Simulation summary

tetragonal AuAl intermetallic [P4/mmm, #123], on the lattice of AuIn | DFT (r2SCAN) | mean distance to the nearest neighbour: 2.898 Å | mean distance from the Al site to its 10 nearest neighbours: 3.006 Å